Computed values

Q: What does PBEsol give for the (112̄0) InCsO₂ surface (P6₃/mmc) (6.8 Å thin film)?
A: The surface energy is 0.41 J/m².

Q: What does WC give for a F-on-O substitution (FO) (next to 4 Zn) in ordered Mg₀.₂₅Cd₀.₂₅Zn₀.₅O (P3m1) (substitution level 1/16) (remark: doubtful: it includes the strain energy of another functional's geometry)?
A: The substitution energy is -0.21 eV.

Task: estimate the SevenNet-l3i5 (machine-learned potential) result for CoFeTa₉S₆ (P6̄).
Answer: shear modulus (Hill average) 27.04 GPa, Young's modulus (Hill average) 74.38 GPa, highest zone-centre vibration of the computed cell 380.9 cm⁻¹, Poisson's ratio (Hill average) 0.375, longitudinal speed of sound in a polycrystal 3.608 km/s and transverse speed of sound in a polycrystal 1.612 km/s

Task: estimate the PBE result for an isolated sheet of MoSnW₂S₆Se₂ (remark: doubtful).
Answer: work function 5.56 eV

Task: estimate the HSE06@PBE result for a (110) slab of GaAs (thickness ≈ 8 Å, Sb substituted for the outermost As).
Answer: electron affinity 3.64 eV

Task: estimate the r²SCAN+D3(BJ) result for an isolated sheet of monoclinic InSe (C2/m) (3-layer slab) (remark: doubtful).
Answer: mean spacing of the layers 4.724 Å

Task: estimate the PET-OMAD-S (machine-learned potential) result for the (0001) beta-Sn₃N₄ surface (5.2 Å thin film).
Answer: surface energy 1.70 J/m²

Q: What does MACE-MPA-0+D3(BJ) (machine-learned potential) give for BiSbSTe₂ (R3m)?
A: The shear modulus (Hill average) is 17.23 GPa, the Young's modulus (Hill average) is 45.08 GPa, the elastic constant C11 is 72.80 GPa, the elastic constant C12 is 32.55 GPa, the elastic constant C13 is 29.66 GPa and the elastic constant C33 is 41.04 GPa.

Task: estimate the revPBE result for the (0 0 1) B1 VC surface (18.5 Å thin film).
Answer: density of states within about 0.2 eV of the Fermi level 0.544 states/eV per atom

Task: estimate the PBE+D3(BJ) result for orthorhombic CsPbBr3 (Pnma) (remark: doubtful: it includes the strain energy of another functional's geometry).
Answer: formation energy -1.66 eV per atom

Q: What does LDA give for the (0 1 0) GeSi₂N₄ surface (P2₁/m) (7.4 Å thin film)?
A: The ionization potential is 6.07 eV.

Q: What does revPBE give for Sr2CaReS6 (I4/m) (remark: doubtful: it includes the strain energy of another functional's geometry)?
A: The formation energy is -1.09 eV per atom.

Task: estimate the PBE+D3(BJ) result for the (1 0 0) surface plane of argutite (GeO₂) (11.1 Å thin film).
Answer: electron affinity 6.21 eV

Task: estimate the PBE+D3(BJ) result for Hf2Zr2Se5Te3 (Pm).
Answer: volume 25.9 Å³ per atom

Task: estimate the PET-MAD-S 1.6 (machine-learned potential) result for the (0 1 0) Al₃Cu surface (C2/m) (6.9 Å thin film).
Answer: surface energy 1.22 J/m²

Task: estimate the PBEsol result for the (10-10) surface of HfN (P63/mmc) (10.9 Å film) (remark: doubtful: it includes the strain energy of another functional's geometry).
Answer: surface energy 2.45 J/m²